Computed values

Compound; Symmetry; Method; Shear modulus μ [GPa]; Young's modulus [GPa]; measured
Cs3NaPb8O18; P63/mmc; r2SCAN+rVV10; 15; 39; -
hexagonal Pt₂PdB₂; P6₃/mmc, no. 194; r2SCAN; 47; 132; -
tetragonal Be₅MnP₄; I4̄, no. 82; r2SCAN+rVV10; 68.9; 163; -
monoclinic MoSrBa₂O₆; P2₁/c, no. 14; r2SCAN; 37; 100; -
CaGeN2; I-42d; r2SCAN; 55; 143; -
Tl2HgO2; C2221; r2SCAN+rVV10; 10.6; 28.3; -
Ti3B5C; P-62m; PBE; 234; 540; -
orthorhombic CeBa₂O₄; Pbam, no. 55; r2SCAN; 38; 100; -
tetragonal Al₆YbGd; I4mm, no. 107; r2SCAN; 51.1; 124; -
cubic AlV₃C; Pm3̄m, no. 221; r2SCAN; 106.9; 267; -
triclinic AlNaH₄; P1̄, no. 2; PBE; 3; 7; -
rhombohedral As₂Te₃; -; r2SCAN+rVV10; 23; 55; -
monoclinic CoSiTe; P2₁/c, no. 14; r2SCAN; 91; 218; -
YBCS; Immm; r2SCAN; 73; 185; -
orthorhombic Th₂ScPS₄; Pbam, no. 55; r2SCAN; 43; 111; -
Heusler AlFeNi₂; -; r2SCAN; 41.6; 116; -
rhombohedral NaTaB₂O₆; R3̄, no. 148; r2SCAN; 44; 108; -
GdP; Fm-3m; r2SCAN; 61; 148; -
hexagonal PdMgLa; P6̄2m, no. 189; r2SCAN; 21; 56; -
cubic NbCsN₂; Fd3̄m, no. 227; r2SCAN; 34; 91; -
CsSc(CO3)2; R-3m; r2SCAN; 28; 70; -
monoclinic WReO₆H; Pm, no. 6; r2SCAN; 108.1; 256; -
Ca3MnO4; Cmc21; r2SCAN+rVV10; 45; 120; -
beta-WB; Cmcm, no. 63; r2SCAN; 208.9; 525; Young's modulus 608 GPa (β, orthorhombic Bf CrB-type)